r²SCAN gives K2SbNbO6 (space group Pm) an energy of formation of -2.30 eV/atom.

GFN1-xTB (tight binding) predicts that AlB3N4 (space group Imm2, No. 44) (at 3 GPa) (remark: doubtful) has a hole mass (harmonic mean over directions) of 1.312 m_e.

PBE0@PBE gives Mg2GeSiN4 (space group P2_1, No. 4) (+1% biaxial strain in the (010) plane, other dimensions held) a calculated band gap of 5.34 eV.

rigid-ion Morse (force field) predicts that TiSi2O6 (space group C222, No. 21) (+1.2% biaxial strain in the (100) plane) has an energy relative to the unstrained cell of 2.431 meV/atom and a mean in-plane stress, positive in tension of 2.100 GPa.